Computed values

1. Si2H6(ads) → SiH3SiH2(ads) + H(ads) on Si-terminated tetragonal WSi2(112): harmonic transition-state theory on rev-vdW-DF2 (remark: this method missed its lab check on barriers) lg(k_fwd/s⁻¹) at 200 °C 9.7, lg(k_fwd/s⁻¹) at 300 °C 10.0, lg(k_fwd/s⁻¹) at 400 °C 10.3, common logarithm of the rate constant of the back reaction in s⁻¹ per site, at 300 °C and unit coverages -0.1, log10 of the reactive sticking coefficient at 300 °C -1.9
2. amorphous SiO2 after drying, with 1.4 free OH/nm² and exposed, strained Si centers, C atom (in C7H6O; bonded to 3 C) of reacted benzaldehyde (inserted into a surface Si-O bond), coverage 0.69 per nm²: r²SCAN+rVV10 (remark: one small patch, and a learned potential made the glass; the surface is metastable, as it has a lower form; other products may be lower) smallest bond length d(C–C) 1.39 Å, max. C-C bond distance 1.50 Å, height along the surface normal, measured from the adsorbate-free slab's topmost heavy atom 0.4 Å
3. monoclinic ZrO2(010) between TiN(001) electrodes, O atom (bonded to 2 Zr at 1.96 to 2.24 Å and 1 Ti at 1.98 Å; 2.0 Å into the monoclinic ZrO2(010) from the electrode's outer plane) in a stack: DFT (r2SCAN) (remark: one small model of the interface; the stack has a lower, rebuilt form; the stack's own moments are left out) Bader atomic charge QB(O) in the electronic ground state -1.27 e, number of electrons gained by the core-ionized atom in bands within ~1 eV of EF -0.01
4. cation-codoped polar orthorhombic ZrO2 containing Sc (12.5% of cation sites) and Ta (12.5% of cation sites), stress-free, one quasi-random Zr24Sc4Ta4O64 cell, single domain, axis 1 the long one and 3 along the polarization as counted from fluorite: DFT (r2SCAN) (remark: not checked against measurements) elastic stiffness coefficient c44 (Voigt notation) 84 GPa, elastic stiffness coefficient c55 (Voigt notation) 79 GPa, elastic stiffness coefficient c66 (Voigt notation) 118 GPa
5. monoclinic zirconia, H–H defect pair (H_i–H_i), charge -1, spin 1/2, about C1 symmetry, nucleus: Zr with 7 O at 2.05 to 2.28 Å, 5.72 Å from the atom with the most spin: DD-PBE0 on HSE06 geometries (remark: not checked against measurements; this charge is never the stable one) e²qQ/h (⁹¹Zr) -23.8 MHz
6. clean Si(001)-2×1 whose outermost atomic layer is Ge, reaction GeH4(g) → GeH3* + H* (dissociative adsorption) at the two atoms of one dimer (bare Ge and bare Ge), 2.36 nm² cell: transition-state theory on rev-vdW-DF2//r²SCAN+rVV10 (remark: r2SCAN+rVV10 missed its lab check on barriers) log10 k (s⁻¹) for barrier crossing from the adsorbed state, 800 °C 9.0
7. formation of Ru(NH2)2(tmm)(CO)2 from Ru(tmm)(CO)2 and N2H4 via gas-phase oxidative addition, tmm: trimethylenemethane: ωB97X-D3(BJ) (remark: a species has a lower, rearranged form) N···N separation in the product (cleaved bond) 2.69 Å, residual Mayer bond order of the cleaved N-N bond in the product 0.06, r_Ru–N (new bond, product geometry) 1.95 Å, MBO of the newly formed Ru–N bond in the product 0.92, Hirshfeld atomic charge q(Ru) in the product 0.40 e
8. amorphous multicomponent oxide with In, Ga and Zn cations in a mole ratio of 3:1:1, O atom (neighbours In at 2.11 Å (which has 5 O), In at 2.14 Å (4 O), In at 2.18 Å (6 O); 3.23 Å from the defect) at an O vacancy (charge +1; the missing O was bonded to 4 In; nearest metals In at 1.9 Å, In at 2.1 Å, In at 2.3 Å, In at 2.8 Å and Zn at 3.8 Å): DFT (r2SCAN) (remark: not checked against measurements; a learned potential made the glass; the structure isn't a minimum in HSE06; this form is never the stable one in HSE06) ¹⁷O Fermi contact term -55.5 MHz, smallest-magnitude principal value of the ¹⁷O hyperfine tensor -40.0 MHz, intermediate-magnitude ¹⁷O A-tensor principal component -40.3 MHz, largest-magnitude principal value of the ¹⁷O hyperfine tensor -86.3 MHz
9. (0001)-oriented WZ AlN between two shorted SrMoO3(001) electrodes terminated by MoO2 planes, 8 cation planes thick, cubic perovskite SrMoO3 strained to fit the film, single domain: spin-polarized r²SCAN+rVV10 on geometries relaxed without spin (remark: the same calculation in HSE06 missed its lab check; an electrode reconstructed; an interface reacted; sensitive to spin) n-type Schottky barrier with polarisation pointing away from the interface 3.69 eV, electron barrier height for polarization directed toward the interface 2.34 eV, hole SBH at the interface on the tail side of the polarization vector 1.20 eV, hole barrier height for polarization directed toward the interface 2.55 eV
10. interstitial H in amorphous In-Ga-Zn oxide (In:Ga:Zn = 2:1:2), 161-atom sample no. 5, Fermi level at the conduction band minimum, against ½H2: hybrid DFT (HSE06) (remark: a learned potential made the glass; the activation energy is too high, to judge by measurements) E_f + Em (lowest formation energy, long-range migration barrier), q = +1 0.11 eV
11. antiferrodistortive strontium titanate, missing Ti atom (VTi), charge -3, spin 1/2, about C1 symmetry, nucleus: Ti with 6 O at 1.85 to 2.07 Å, 3.94 Å from the atom with the most spin: PBEsol on HSE06 geometries (remark: this charge is never the stable one; some of the distortion may be the host's own) ⁴⁷Ti Fermi contact term a_iso 1.37 MHz, A_dip(⁴⁷Ti) (A∥ = A_iso + 2A_dip) -0.41 MHz, ⁴⁷Ti QCC -7.85 MHz, Voronoi spin population of the atom -0.007 electrons
12. SiCl4 on the fully Si–OH terminated 4H-SiC(0001) surface, coverage 1.02 per nm², intact: r²SCAN+rVV10 (remark: not checked against measurements; an idealized termination) Ead (negative values indicate attraction to the surface) -0.38 eV
13. H-passivated Si(001)-(2×1) with −1.5% biaxial in-plane strain, reaction H* + H* → H2(g) (recombinative desorption) with one atom from each of two neighbouring top atoms that aren't dimerised (SiH-H and SiH-H), 2.29 nm² cell: transition-state theory on r²SCAN+rVV10 (remark: this method missed its lab check on barriers; a lower path may exist) log10 of k in 1/s for the activated step at a temperature of 400 °C -6.2, log10 of k in 1/s for the activated step at a temperature of 600 °C -1.7, log10 of k in 1/s for the activated step at a temperature of 800 °C 1.1, log10 of k in 1/s for the activated step at a temperature of 1000 °C 3.1
14. reaction Mo(C6H6)(CO)3* + O* → Mo(C6H6)(CO)2* + CO2* on the Mo(110) surface: optB88-vdW//rev-vdW-DF2 (remark: this method puts whole depositions too far uphill) ΔrE for separately adsorbed species 1.26 eV
15. gaseous Mo(NtBu)(NMe2), name: (tert-butylimido)(dimethylamido)molybdenum: binary-encounter-Bethe (BEB) theory on Hartree-Fock orbitals with an ωB97M-V threshold (remark: not checked against measurements; Hartree-Fock's electronic state may differ from DFT's) total ionisation cross section σ_ion for 8 eV electrons 0.138 Å², total ionisation cross section σ_ion for 10 eV electrons 0.726 Å², total ionisation cross section σ_ion for 12 eV electrons 1.67 Å², total ionisation cross section σ_ion for 15 eV electrons 3.88 Å², total ionisation cross section σ_ion for 20 eV electrons 9.23 Å², total ionisation cross section σ_ion for 30 eV electrons 17.1 Å²
16. native copper oxide modeled as Cu2O(100) with 5.6 bridging OH nm⁻², tetraisopropoxohafnium adsorbed, 1.43 nm² cell, gas at 10 Pa: transition-state theory on HSE06-D3(BJ)//r²SCAN+rVV10 (remark: not checked against measurements; crowded by its periodic images; includes a rearrangement of the surface) log10 θeq of the intact molecule at 250 °C, neglecting reactions -2.6